When Ca$_4$N$_2$ClI (space group R$\bar{3}$m) is calculated with PBEsol, the formation enthalpy is -1.5 eV per atom. When Ba$_2$InO$_4$ (space group I4/mmm) is calculated with r2SCAN, the average volume per atom is 17 Å³/atom. When Ga$_2$BP$_3$ (space group P3m1) ((0001) in-plane biaxial strain of -0.75%) is calculated with MS2, the E$_{strain}$ is 1.437 meV atom⁻¹ and the avg. in-plane stress (+ = tension) is -1.693 GPa. We ran r2SCAN on Y$_5$ScSe$_3$S$_3$ (space group Cm) and found that its crystal density is 5.138 g/cm3, its average distance from each atom to its closest neighbor is 2.734 angstrom, its cell parameter a is 6.707 angstrom, its unit cell dimension b is 11.62 angstrom, its cell length c is 7.181 angstrom and its conventional unit cell angle β is 108.2 deg. We ran PET-MAD-S 1.6 (machine-learned potential) on In6N3PAs2 (space group P31m) (at 8 GPa) and found that its frequency of the lowest Γ-point optical mode (negative values denote imaginary frequencies) is 58.24 cm^-1. We ran HSE06 on BaMgO$_2$ (space group P4/nmm) and found that its calculated band gap is 4.2 eV. When Cs$_3$AuI$_2$ (space group I4/mmm) is calculated with rev-vdW-DF2, the frequency of the lowest Γ-point optical mode (negative values denote imaginary frequencies) is 15.33 cm^-1. We ran r2SCAN on γ'-MoC and found that its crystal density is 8.605 g/cm3, its average distance from each atom to its closest neighbor is 2.193 angstrom, its cell parameter a is 2.913 angstrom, its cell length c is 11.34 angstrom and its mean C-site bond distance (CN = 6) is 2.200 angstrom. In experiments on MoC (P63/mmc), a = 2.932, c = 10.97 Å (γ′, hexagonal, x-ray diffraction). In experiments on MoC (WC type, P-6m2), the density is 8.774 g/cm³ (298 K, theoretical, from lattice constants). When Si$_4$GeC$_3$ (space group P$\bar{4}$3m) is calculated with optB88-vdW (remark: doubtful: the result may have an error that comes from the set-up or the analysis; without LO-TO splitting), the highest-frequency Γ mode without LO–TO splitting is 668 cm^-1. When Sc$_2$Y$_3$AlN$_6$ (space group Cmmm) is calculated with DD-PBE0, the calculated band gap is 0.9 eV. We ran HSE06 on InScGe$_2$O$_7$ (space group C2) and found that its average volume per atom is 13 Å³/atom. When ScAlPAs (space group R3m) ((11$\bar{2}$0) in-plane biaxial strain of +1%) is calculated with LDA, the E$_{strain}$ is 1.676 meV atom⁻¹ and the avg. in-plane stress (+ = tension) is 1.158 GPa. When Zn$_3$SeTe$_2$ (space group Cc) is calculated with LDA, the calculated band gap is 1.0 eV. We ran PBEsol on Cd$_3$Hg$_2$S$_5$ (space group R3m) (-3% uniaxial deformation along [0001], cell otherwise fixed) and found that its E$_{strain}$ is 6.677 meV atom⁻¹ and its uniaxial stress (tension positive) is -2.860 GPa. When CaMgS$_2$ (space group R$\bar{3}$m) is calculated with HSE06, the calculated E$_g$^dir is 4.696 eV. When Hf$_2$PtSe$_3$STe$_2$ (space group Cm) (+3% (001) biaxial strain, out-of-plane dimension fixed) is calculated with rVV10 (remark: without LO-TO splitting), the highest-frequency Γ mode without LO–TO splitting is 327 cm^-1. When Ta$_2$BeNb$_3$ (space group R$\bar{3}$m) is calculated with PBEsol+SOC, the electronic density of states near the Fermi level (within about 0.2 eV) is 0.945 states/eV per atom. When Rb$_2$ZnH$_4$ (space group I4/mmm) is calculated with PBEsol, the VRH shear modulus G is 13.88 GPa, the VRH-averaged elastic modulus E is 33.81 GPa, the elastic stiffness constant C$_{11}$ is 43.52 GPa, the elastic stiffness constant C$_{12}$ is 17.55 GPa and the elastic stiffness constant C$_{13}$ is 9.15 GPa. We ran PBEsol on ScNi$_2$P$_2$ (space group P$\bar{3}$m1) and found that its ρλ perpendicular to the c-axis is 11.13 10⁻¹⁶ Ω m², its (ρλ)_c is 11.12 10⁻¹⁶ Ω m², its Hill-averaged Poisson ratio is 0.322, its polycrystalline P-wave velocity is 6.448 km/s, its shear sound speed (polycrystalline) is 3.302 km/s and its elastic-constant Debye temperature T$_D$ is 456.7 K. We ran optB88-vdW on Pt5AgSi (space group P4/mmm) and found that its formation enthalpy is -0.3 eV per atom. When Mg2HgZn5Se8 (space group P3m1) (-1.5% uniaxial strain along [11-20]) is calculated with SevenNet-0 (machine-learned potential) (remark: without LO-TO splitting), the highest-frequency Γ mode without LO–TO splitting is 279 cm^-1. When Cd$_2$HgSe$_2$S (space group Cm) is calculated with vdW-DF-C09, the average volume per atom is 27 Å³/atom. When Zr$_2$SnN (space group R$\bar{3}$m) is calculated with mBEEF, the electronic density of states near the Fermi level (within about 0.2 eV) is 0.457 states/eV per atom and the average band velocity magnitude at E$_F$ is 6.081 10⁵ m/s. We ran r²SCAN+D3(BJ) on In$_2$Ga$_2$S$_3$Se (space group P3m1) (pressure: 1.5 GPa) (remark: without LO-TO splitting) and found that its highest-frequency Γ mode without LO–TO splitting is 341 cm^-1. We ran PBEsol on PbYAgS$_2$Se (space group Cmcm) and found that its average volume per atom is 23 Å³/atom. When BaYCuS3 (space group Cmcm) (+2.25% shear strain between [001] and [010]) is calculated with PBEsol (remark: doubtful), the average high-frequency dielectric constant is 7.006 and the direction-averaged n(0) is 2.647. When LiTaIrAl (space group F$\bar{4}$3m) is calculated with PBEsol, the average volume per atom is 14 Å³/atom. We ran HSE06 on ZnGeO$_3$ (space group Amm2) (+3% uniaxial deformation along [010], cell otherwise fixed) and found that its calculated E$_g$^dir is 3.221 eV. When VSnO$_4$ (space group I4$_1$md) is calculated with MACE-MPA-0 (machine-learned potential), the elastic-constant Debye temperature T$_D$ is 582.2 K. When TiNi$_5$ (space group Cmmm) (-3% axial strain in the [001] direction) is calculated with r2SCAN, the cell parameter a is 3.570 angstrom, the unit cell dimension b is 10.70 angstrom, the cell length c is 3.455 angstrom, the crystal density is 8.589 g/cm3, the average distance from each atom to its closest neighbor is 2.463 angstrom and the shortest bond length from Ni to its first coordination sphere is 2.453 angstrom. We ran r2SCAN on MgScY (space group I4mm) (remark: doubtful: the average over energy may be far from the value at the Fermi level itself, and can even change the other way) and found that its electronic density of states near the Fermi level (within about 0.2 eV) is 1.358 states/eV per atom and its average band velocity magnitude at E$_F$ is 1.970 10⁵ m/s. When paramontroseite VO$_2$ (shear strain of +3.6% between the [001] and [100] directions) is calculated with PET-OMat-S (machine-learned potential) (remark: doubtful: it relaxed to a cell whose proportions differ from the given one's by over 8%), the E$_{strain}$ is 2.146 meV atom⁻¹ and the σ$_{shear}$ is 1.543 GPa.